## luzonite Ga3AlAs4 (P-43m), Ta on Ga's site, an ordered alloy
DD-RSH-CAM results
E$_{ZPL}$ (electron capture, initial charge +1): 1.17 eV
Franck-Condon shift d$_{FC}$ for capture of an electron by a center of charge +1: 0.11 eV
average phonon energy ⟨ħω⟩ for electron trapping at a defect of charge +1: 30 meV
lower bound on the Huang–Rhys factor S for electron capture in charge state +1: 3.6
classical electron capture barrier for charge state +1: 2.57 eV
luminescence band maximum for radiative capture of an electron by the defect with charge +1: 1.06 eV

## cubic S$_{3}$SeZn$_{4}$ (P-43m), $\mathrm{B_{Se}}$ center, atomically ordered alloy
r2SCAN with HSE06 band edges results
remark: a charge may not be stable
E$_{ZPL}$ (electron capture, initial charge 0): 1.84 eV
Franck-Condon shift d$_{FC}$ for capture of an electron by a center of charge 0: 1.21 eV
average phonon energy ⟨ħω⟩ for electron trapping at a defect of charge 0: 19 meV
lower bound on the Huang–Rhys factor S for electron capture in charge state 0: 62.2
classical electron capture barrier for charge state 0: 0.08 eV
PL FWHM (300 K, electron capture, initial charge 0): 0.60 eV

## zincblende CdS (F-43m), $\mathrm{K_{Cd}}$ center
r2SCAN with HSE06 band edges + a polaron self-interaction correction results
remark: a charge may not be stable; this method missed its lab check on levels
E$_{ZPL}$ (electron capture, initial charge 0): 1.38 eV
Franck-Condon shift d$_{FC}$ for capture of an electron by a center of charge 0: 0.49 eV
average phonon energy ⟨ħω⟩ for electron trapping at a defect of charge 0: 19 meV
classical electron capture barrier for charge state 0: 0.40 eV
PL FWHM (300 K, electron capture, initial charge 0): 0.38 eV

## zinc-blende CdTe (F-43m), Ge on Cd's site
DFT-HSE06 results
E$_{ZPL}$ (electron capture, initial charge +1): 0.82 eV
Franck-Condon shift d$_{FC}$ for capture of an electron by a center of charge +1: 0.31 eV
average phonon energy ⟨ħω⟩ for electron trapping at a defect of charge +1: 16 meV
lower bound on the Huang–Rhys factor S for electron capture in charge state +1: 19.5
classical electron capture barrier for charge state +1: 0.21 eV
luminescence band maximum for radiative capture of an electron by the defect with charge +1: 0.51 eV